Calculated properties

Cr3Si-type Ti<sub>3</sub>Pt, calcium incorporated on the titanium sublattice, 1 in 24 | SOGGA | density of states within about 0.4 eV of the Fermi energy: 1.296 states/eV per atom
Ti2TaNbO8 in Immm, (001) surface, 10.1 Å film | HSE06 hybrid DFT (remark: doubtful) | workfunction: 4.05 eV
SrPd<sub>2</sub>InSi(100) slab in P4/nmm, 8.7 Å film | r²SCAN+SOC | density of states within about 0.2 eV of the Fermi energy: 0.644 states/eV per atom
BaYB<sub>12</sub> in P4/mmm, neutral vacant boron site (site 1 of 3), 28-atom cell | GGA-PBEsol | density of states within about 0.4 eV of the Fermi energy: 0.182 states/eV per atom
LaRh2CoB in P2/m | r2SCAN meta-GGA | density of states within about 0.4 eV of the Fermi energy: 0.381 states/eV per atom | spin polarisation near the Fermi level: -65.20 % | maximum spin magnetic moment on a single atom: 1.221 μ_B
V<sub>2</sub>Ir<sub>3</sub>Al in P4/mmm, gallium incorporated on the aluminum sublattice, 1 in 4 | r2SCAN meta-GGA | substitution energy E<sub>sub</sub>: 1.04 eV
triclinic Ba2LaRuO6 in #2, Ba-site Sc (Sc(Ba)), substitution level 1/6 | PET-OMat-S+D3(BJ) (machine-learned potential) (remark: not the ground state) | substitution energy E<sub>sub</sub>: 0.10 eV
MnFe<sub>2</sub>PdNi<sub>2</sub> in P4/mmm | r2SCAN meta-GGA | cell parameter a: 2.685 angstrom | unit cell dimension c: 10.34 angstrom | volumetric mass density: 8.696 g/cc | mean distance to the closest neighbouring atom: 2.537 angstrom | minimum distance between any two atoms: 2.509 angstrom
LaYCu<sub>2</sub> in Fm-3m | r2SCAN meta-GGA | formation energy: -0.16 eV/atom
MgY<sub>2</sub>O<sub>4</sub> in Imma, hafnium incorporated on the yttrium sublattice (6-fold site), 1 in 8 | SOGGA11 (remark: doubtful) | net μ<sub>spin</sub> per cell: 0.000 μ_B | maximum spin magnetic moment on a single atom: 0.000 μ_B
NbMo<sub>4</sub> in Fmmm | PET-MAD-S 1.6 (machine-learned potential) | frequency of the lowest Γ-point optical mode (negative values denote imaginary frequencies): 82.88 1/cm
Fe2Si in P-3m1 | r2SCAN meta-GGA (remark: doubtful) | density of states within about 0.2 eV of the Fermi energy: 0.362 states/eV per atom | spin polarisation near the Fermi level: 67.31 % | maximum spin magnetic moment on a single atom: 2.763 μ_B